When thermal ALD of Ru on Ru(0001) from Ru(MeCp)2, then chd (doses: 10 Pa for 2 s then 100 Pa for 10 s, with 5 s purges, chd: 1,3-cyclohexadiene) is calculated with a mean-field microkinetic model on r²SCAN+rVV10//rev-vdW-DF2 (worse than guessing on published processes) (remark: this model missed its lab check; the model has no sink for the precursor's carbon, so any that stays limits growth; no growth of Ru, with solid C favoured; that may be false, as this functional puts deposition too far uphill), the net Ru atom uptake per ALD cycle at 100 °C is 0.00 atoms/nm², the net Ru atom uptake per ALD cycle at 200 °C is 0.00 atoms/nm², the net Ru atom uptake per ALD cycle at 300 °C is 0.00 atoms/nm² and the net Ru atom uptake per ALD cycle at 400 °C is 0.00 atoms/nm². We ran a mean-field microkinetic model on r²SCAN+rVV10//rev-vdW-DF2 (worse than guessing on published processes) on an AB-type thermal ALD cycle (A = RuH2(PF3)4, B = Si3H8) for RuSi on the Ru/Si termination of CsCl-type RuSi(110) (doses: 10 Pa for 2 s then 100 Pa for 10 s, with 5 s purges) (remark: this model missed its lab check; growth from the precursor alone may be false; unlimited, CVD-like growth from an endless supply of gas, off the film's composition) and found that its net Ru atom uptake per ALD cycle at 300 °C is 2.7 atoms/nm² and its net Si atom uptake per ALD cycle at 300 °C is 4.0 atoms/nm².